Simulation summary

compound, space group, theory, bare conduction-electron plasma energy E_p [eV], smallest principal Drude plasma energy ħω_p [eV], first (lowest) plasmon energy [eV], α_s (opaque sample) [%], daylight transmittance of a 10 nm film [%], hyperbolic bandwidth [eV]
CaLaRh4Ge4, P4/mmm, r²SCAN, 3.90, 3.32, 14.16, 46, 33, 0.00